Calculated properties

Q: What does B2GP-PLYP-D3(BJ)//ωB97X-D3(BJ) give for the gas-phase dissociation MeNHNH2 → NH2NHCH2 + H (parent molecule: methylhydrazine) (remark: not checked against measurements)?
A: The bond dissociation energy at 0 K is 3.83 eV.

Task: estimate the CCSD(T)//ωB97X-D3(BJ) result for the reaction C2H3Cl(g) → CH2CCl(g) + H(g) (parent molecule: chloroethylene) (remark: not checked against measurements).
Answer: bond dissociation energy at 0 K 4.62 eV

Q: What does PBE0-D3(BJ)//ωB97X-D3(BJ) give for the gas-phase dissociation MoCp2Cl → MoCpCl + Cp (remark: not checked against measurements)?
A: The bond dissociation energy at 0 K is 3.49 eV.

Q: What does CCSD(T)//ωB97X-D3(BJ) give for the reaction RuOCl4(g) → RuOCl3(g) + Cl(g) (remark: not checked against measurements; some of this molecule's thresholds have a large triples correction)?
A: The bond dissociation energy at 0 K is 1.64 eV.